Simulation summary

When an unsupported 8-cation-layer (101) slab cleaved from ferroelectric o-Hf0.5Zr0.5O2 (Pca21) ([001] polar axis, Hf and Zr on alternating atomic planes, HF adsorbed on both surfaces at 1 per 37 Å² each) is calculated with HSE06 on r²SCAN+rVV10 geometries (remark: not checked against measurements; includes the effect of the field from its faces' net charge; the bare film is only metastable; it may have no barrier to the lower form; only metastable), the adsorption energy per HF relative to the bare film (negative if favorable) is -2.803 eV.
When a free-standing (100) film of 6 cation layers cut from polar orthorhombic (Pca21) ZrO2 (polar axis c, with 2 × (O replaced by NH) on each face per 26 Å² cell) is calculated with PBEsol on r²SCAN+rVV10 geometries (remark: not checked against measurements; the bare film is only metastable), the total-energy change per substitution of NH for O on the bare film, with uptake of NH3 and release of H2O (negative when energetically favoured) is 0.990 eV.
When an isolated slab with 5 metal-atom layers built from bulk P42/nmc HfO2 in the (101) orientation (indexing cell 3.6 Å × 3.6 Å × 5.2 Å, O-to-NH substitution density of 4 per 45 Å² per side) is calculated with one-shot HSE06 on r²SCAN+rVV10 orbitals and geometries (remark: not checked against measurements; the bare film is only metastable; it may have no barrier to the lower form; only metastable), the total-energy change per substitution of NH for O on the bare film, with uptake of NH3 and release of H2O (negative when energetically favoured) is 1.055 eV.